First-principles data

formula; case; theory; remark; average bond length for the stretching mode [Å]
α-cristobalite SiO2(101) slab bearing 4.9 single silanols (≡Si-OH) per square nanometer of surface; band of the Si-O stretch of OH bonded to Hf and Si (one mode per cell) at the reacting site after the step Ge-O-H* + Hf(NMe2)4 → Ge-O-Hf(NMe2)3* + HNMe2 (earlier: GeCl4 binds at O-H and loses Cl as HCl, then H2O replaces the grafted group's Cl with OH, releasing HCl (three times)), 1.6 nm² per periodic cell; DFT (PBEsol); the product may have lower forms; 1.663